Computed values

Q: What does ωB97M-V/C-PCM//B3LYP-D4 give for the aqueous cleavage of the Si-N bond of Si(NH2)2-NH in the ring Si(NH2)2NH(SiH2NH) (a cluster model of silicon nitride) by HF with H3O⁺ (3 further explicit waters, etchant at 1 mol/L, its parts already together, associative path) (remark: this method missed its lab check)?
A: The Gibbs energy of the reactant complex relative to the separated reactants (25 °C) is -37.7 kJ/mol, the Gibbs energy of the first transition state relative to the separated reactants (Si-F forms and H transfer, 25 °C) is -20.1 kJ/mol, the Gibbs energy of the first intermediate relative to the separated reactants (adduct, 25 °C) is -68.8 kJ/mol, the Gibbs energy of the second intermediate relative to the separated reactants (adduct, 25 °C) is -132.7 kJ/mol, the Gibbs energy of the third transition state relative to the separated reactants (Si-N breaks, 25 °C) is -135.6 kJ/mol and the Gibbs energy of the product complex relative to the separated reactants (25 °C) is -244.3 kJ/mol.

Q: What does ωB97M-V//ωB97X-D3(BJ) give for gaseous GaMe2(vinyl) (name: dimethyl(vinyl)gallium) (remark: not checked against measurements; the ion is at best metastable)?
A: The adiabatic electron affinity is -0.07 eV and the anion vertical detachment energy is 0.65 eV.